At the rev-vdW-DF2 level, the band of the Ge-Si stretch of SiH3 bonded to Ge (mixed with the motion of the slab's own bonds; one mode per cell) at the reacting site after the step Si2H6(g) → SiH3* + SiH3* (at the two atoms of one dimer (bare Si and bare Ge)) on otherwise H-terminated Si(001)-2×1 (supercell cross-section 2.4 nm²) (remark: not checked against measurements; the product may have lower forms) shows an infrared intensity (per cell, field normal to the surface) of 0.0 km/mol.
According to DFT-PBEsol, the band of the Al-O stretch of OH bonded to two Al and Hf (mixed with the motion of the slab's own bonds; Hf-O stretch of OH bonded to Hf; one mode per cell) at the reacting site after the step O-HfCl3* + H2O → O-HfCl2(OH)* + HCl (earlier: HfCl4 binds at O-H and loses Cl as HCl) on hydroxylated α-Al2O3(0001), with 15.3 bridging OH per nm² (1.4 nm² cell) (remark: not checked against measurements; the product may have lower forms; less sure, as it couples to atoms that were held) has an infrared intensity (per cell, field normal to the surface) of 5.3 km/mol.
At the DFT-PBEsol level, the band of the torsion of OH bonded to Ge (the higher in wavenumber of 2 such; one mode per cell) at the reacting site after the step O-H* + SiMe3(NMe2) → O-SiMe3* + HNMe2 on Ge(100)-(2×1), with one OH and one H on each dimer, and every OH on the same side of the row (1.3 nm² cell) (remark: not checked against measurements; the product may have lower forms; rough, from few k-points) shows an infrared intensity (per cell, summed over both in-plane directions) of 71 km/mol.
According to rev-vdW-DF2, the band of the O-H stretch of hydrogen-bonded OH bonded to Si (the highest in wavenumber of 3 such; one mode per cell) at the reacting site after the step O-H* + SiMe2(NMe2)2 → O-SiMe(NMe2)2* + CH4 on a-SiO2 terminated by OH at an areal density of 4.1 nm⁻² (supercell cross-section 1.5 nm²) (remark: not checked against measurements; one small patch, and a learned potential made the glass; the product may have lower forms) has an infrared intensity (per cell, field normal to the surface) of 15 km/mol.
According to r2SCAN+rVV10, the band of the N-H stretch of weakly hydrogen-bonded NH bonded to two Si (one mode per cell) at the reacting site after the step N-H* + Si(nPr)Cl3 → N-Si(nPr)Cl2* + HCl on β-Si3N4(0001) with 6.0 NH2 and 6.0 NH per nm² (1.5 nm² cell) (remark: not checked against measurements; the product may have lower forms) has an infrared intensity (per cell, field normal to the surface) of 13 km/mol.
According to DFT-PBEsol, the band of the rock of OH2 bonded to Ga (3 modes per cell) on GaN(0001), with OH on three in four of the top Ga atoms and H2O on the rest (1.0 nm² cell) (remark: not checked against measurements; the slab has an unscreened polarization field) has an infrared intensity (per cell, field normal to the surface) of 10 km/mol.
At the r2SCAN+rVV10 level, the band of the O-H stretch of hydrogen-bonded OH bonded to two Hf (the higher in wavenumber of 2 such; one mode per cell) at the reacting site after the step O-H* + WF6 → O-WF5* + HF on hydroxylated (-111) surface of monoclinic HfO2 with 2.3 terminal OH/nm² and 2.3 bridging OH/nm² (supercell cross-section 1.3 nm²) (remark: not checked against measurements; the product may have lower forms) shows an infrared intensity (per cell, field normal to the surface) of 81 km/mol.
According to DFT-PBEsol, the band of the wag of NH2 bonded to Al and Hf (mixed with the twist of NH2 bonded to Al and Hf; one mode per cell) at the reacting site after the step N-H* + HfCl4 → N-HfCl3* + HCl on AlN(10-10) with 1 ML NH2 atop surface Al and 1 ML H atop surface N (one per site) (supercell cross-section 0.9 nm²) (remark: not checked against measurements; the product may have lower forms) has an infrared intensity (per cell, field normal to the surface) of 29 km/mol.